First-principles data

Crystal  Theory  Result
hop of one sulfur atom along the Si¹⁺–O–Si⁴⁺ linkage at the interface of (110)-oriented silicon with SiO2 (model C, crossing path 10, Si–O–Si angle of 135°)  HSE06 (CP2K, on a learned potential's structure, mesh: 2)  energy change ΔE of the diffusion jump 0.255 eV; hopping barrier 0.813 eV
Σ17(410) copper grain boundary with oxygen atoms occupying interstices 1 and 2  r²SCAN  per-defect segregation energy -1.26 eV; grain boundary formation energy -0.55 J/m^2; volume expansion per unit boundary area 0.888 Å
nitrogen hopping along O-Si⁴⁺-O at the -1.2%-strained Si(110)/SiO2 interface (model A, around site 29, Si-O-Si bond angles of 143° and 157°)  PET-MAD (a learned potential)  form. energy w.r.t. the atom in c-Si 3.11 eV; energy change ΔE of the diffusion jump 0.636 eV
As for Si in plane 5 (site 1, with 1 Ge and 3 Si as neighbours) at a contact of amorphous Ti0.50(Si,Ge)0.50 on Si0.5Ge0.5, wide sample 2  HSE06 + spin-orbit coupling  segregation energy with respect to a bulk site -0.645 eV; electron SBH shift -0.511 eV
Ru (11-24) grain boundary with S at interstitial site 1  r²SCAN  per-defect segregation energy -2.59 eV; grain boundary formation energy 0.655 J/m^2; volume expansion per unit boundary area 0.595 Å; specific resistance 0.6686 fΩ m²
monolayer Pt/Ir(111) surface with adsorbed oxygen  r²SCAN (VASP, four layers)  O adsorption energy at 1/4 ML coverage -0.726 eV; oxygen adsorption energy for the coverage step from 1/4 to 1/2 ML -0.178 eV; work function change at 1/4 ML 0.36 eV; ν(O–surface) at 1/4 ML coverage 466 1/cm
P hopping along Si⁰-Si¹⁺-O at a thick Si(001)/SiO2 interface, model D (entry 38: Si-Si 2.33 Å, Si-O-Si 145°) at -3.0% strain  PET-MAD (a learned potential)  form. energy w.r.t. the atom in c-Si 3.18 eV; energy change ΔE of the diffusion jump -0.309 eV
oxygen on a monolayer of Ti on Rh on Ti(0001)  PET-MAD (a learned potential)  O adsorption energy at 1/4 ML coverage -7.17 eV; oxygen adsorption energy for the coverage step from 1/4 to 1/2 ML -7.06 eV; energy of adsorption of additional oxygen from 1/2 up to 1 monolayer coverage -6.40 eV; ν(O–surface) at 1/4 ML coverage 460 1/cm